DFT results

| Formula | Symmetry | Method | Remark | Net magnetic moment [μB/atom] |
|---|---|---|---|---|
| MgZr2O5 | Cmcm | HSE06 | - | 0.00 |
| Fe8AuB8 | Immm | r2SCAN | - | 0.93 |
| Ca3MgSnTe5 | R-3m | r2SCAN | - | 0.00 |
| Zr4Ti5N10 | P-1 | r2SCAN | - | 0.00 |
| CsScTeSe | P21/m | r2SCAN+rVV10 | - | 0.00 |
| Li5Ga11Sb6SiSe12 | P1 | r2SCAN+rVV10 | - | 0.00 |
| Ca3V12SbO32 | Cm | HSE06 | the magnetic order is undecided | 0.10 |
| Zn3HfZr5N9 | Cm | r2SCAN | - | 0.00 |